Na2CaCdSb2 (Pmc21)
functional: r2SCAN+rVV10
CBM effective mass: 0.17 m0

Na2Tl7 (P-31m)
functional: r2SCAN meta-GGA
Tl 6s orbital occupancy per atom: 1.5
occupied Tl 6s band center relative to the Fermi level: -5.87 eV
Tl 6p orbital occupancy per atom: 1.6
occupied Tl 6p band center relative to the Fermi level: -2.73 eV

LaSc5Zn4 (P4/mmm)
functional: r2SCAN meta-GGA
shortest Sc–Zn bond length: 2.87 Å
NN La–La separation: 3.35 Å

Pd3Pt4Au2 (P3m1)
functional: r2SCAN meta-GGA
ρλ along the worst axis: 15.3 ×10⁻¹⁶ Ω m²
degree of spin polarization of the current: 6 %

Cu2MnZr8(PO4)12 (P-1)
functional: r2SCAN+U
Mn NQCC (absolute value): 27.1 MHz
highest Mn NQR frequency: 8.11 MHz

Y6NiGa2 (P-62m)
functional: r2SCAN meta-GGA
Y 4d orbital occupancy per atom: 2.0
occupied Y 4d band center relative to the Fermi level: -1.31 eV
Ni 3d orbital occupancy per atom: 8.8
occupied Ni 3d band center relative to the Fermi level: -1.96 eV
Ga 4s orbital occupancy per atom: 1.2
occupied Ga 4s band center relative to the Fermi level: -5.97 eV

Hf4ZnInN2 (P-6m2)
functional: r2SCAN meta-GGA
remark: metallic, and in good metals electrons carry most of the heat
electronic thermal conductivity κe at 300 K estimated using the Wiedemann-Franz law: 15 W/m·K
B/G: 1.56
speed of sound (longitudinal): 4.94 km/s
S-wave velocity VS: 2.90 km/s
average sound speed v_avg: 3.22 km/s
Debye temperature: 379 K
minimum lattice contribution to the thermal conductivity: 0.94 W/m·K

CaPd5Sn3 (Cmcm)
functional: r2SCAN meta-GGA
N(EF) including spin-orbit coupling: 0.40 per eV per atom

IrSiS (P21)
functional: r2SCAN meta-GGA
shortest Si–S bond length: 2.27 Å
shortest Ir–Si bond length: 2.31 Å
shortest Ir–S bond length: 2.34 Å

Ag3P2O7 (Imma)
functional: HSE06 hybrid DFT
computed E_gap: 1.27 eV

NbCo2Ir (Cmcm)
functional: r2SCAN meta-GGA
DOS at EF: 0.51 per eV per atom

CaCuSi2 (P21/m)
functional: r2SCAN meta-GGA
electric field gradient Vzz at Ca: -1.03 ×10²¹ V/m²
EFG asymmetry (Ca): 0.96
Ca NQCC (absolute value): 1.01 MHz
highest Ca NQR frequency: 0.196 MHz
electric field gradient Vzz at Cu: 2.53 ×10²¹ V/m²
EFG asymmetry (Cu): 0.78

C9H23N3Si (P-1)
functional: r2SCAN+rVV10
average Bader volume of N: 10.8 Å³
average Bader volume of H: 7.0 Å³
average Bader volume of Si: 4.6 Å³
average Bader volume of C: 9.8 Å³

K2Ag2SnSe4 (P2/c)
functional: r2SCAN+rVV10
K 3p orbital occupancy per atom: 6.0
normalized first moment of the occupied K 3p projected density of states about the VBM: -13.77 eV
Ag 4d orbital occupancy per atom: 9.9
normalized first moment of the occupied Ag 4d projected density of states about the VBM: -3.21 eV
Sn 5s orbital occupancy per atom: 1.3
normalized first moment of the occupied Sn 5s projected density of states about the VBM: -8.02 eV

Cu2Fe2Ge4O13 (P21/m)
functional: HSE06 hybrid DFT
computed lowest direct bandgap: 3.74 eV

BaLaNiS3 (Cmcm)
functional: r2SCAN+rVV10
slope of Eg versus pressure: -23.3 meV/GPa
computed volumetric deformation potential of the energy gap: 1.20 eV
computed volume deformation potential of the minimum direct band gap: 0.96 eV
volume dependence of the magnetic moment, ∂ln m/∂ln V: 0.21
bulk modulus: 51.4 GPa

Au2InTe3 (Cc)
functional: r2SCAN+rVV10
ΔHf: -0.14 eV atom⁻¹

Ca4ZnCoSi4O14 (P-4)
functional: r2SCAN+U shifted to the HSE06 gap
static refractive index n(0): 1.69
optical permittivity ε_opt: 2.85
refractive index at 589 nm: 1.71
birefringence Δn at long wavelengths: 0.004
birefringence Δn at 589 nm: 0.003
reciprocal dispersive power: 55

C28H34N8O4Se2 (P-1)
functional: r2SCAN+rVV10
electric field gradient Vzz at Se: -53.2 ×10²¹ V/m²
EFG asymmetry (Se): 0.57

HfRhAl2 (Cmcm)
functional: r2SCAN meta-GGA
mean atomic volume: 16.6 A^3/atom

Sc4Rh3Pd (P4/mmm)
functional: r2SCAN meta-GGA
CIE 1976 lightness: 73
a* (CIELAB colour): 7
CIELAB b*: 21
C*ab: 22

AgV2S4 (C2/m)
functional: r2SCAN meta-GGA
elastic tensor component C44: 45.4 GPa
elastic tensor component C55: 26.7 GPa
elastic tensor component C66: 6.0 GPa
elastic tensor component C15: -0.6 GPa
elastic tensor component C25: 0.3 GPa
elastic tensor component C35: -19.2 GPa

Fe3V(PO4)6 (R3)
functional: HSE06 hybrid DFT
computed band gap in one spin channel: 3.09 eV

LaPuO2Te (I4mm)
functional: HSE06 hybrid DFT
computed E_gap: 2.33 eV

RbP15 (P-1)
functional: r2SCAN + SOC
hole-band spin splitting: 0.00 meV
valence-band spin-splitting strength αv: 0.00 eV Å
spin splitting of the conduction band: 0.00 meV
k-linear conduction-band spin-splitting coefficient: 0.00 eV Å

Y6C2Se2S (C2/m)
functional: r2SCAN meta-GGA
occupied S 3p band center relative to the Fermi level: -5.22 eV

Ca2CeHfAs4 (P2/m)
functional: r2SCAN meta-GGA
electron effective mass along the b axis: 0.36 m0
electron mass 4° off the [101] direction: 0.55 m0
electron mass 5° off the [10−1] direction: 3.0 m0

IBr3Cl2 (C2/c)
functional: r2SCAN+rVV10
electric field gradient Vzz at I: -115 ×10²¹ V/m²
EFG asymmetry (I): 0.22
I NQCC (absolute value): 1906 MHz
highest I NQR frequency: 566 MHz
electric field gradient Vzz at Cl: -19.8 ×10²¹ V/m²
EFG asymmetry (Cl): 0.92

Y2VGa6 (P-3m1)
functional: r2SCAN meta-GGA
DOS at EF: 0.35 per eV per atom

AuSn3As2 (Immm)
functional: r2SCAN meta-GGA
bulk modulus K: 71 GPa

K2PaBr6 (P21/c)
functional: r2SCAN+rVV10
magnetization: 0.037 T

CaPdBi (F-43m)
functional: r2SCAN+rVV10
real dielectric function ε1(633 nm): 3.0
imaginary part of the dielectric function at 633 nm: 1.7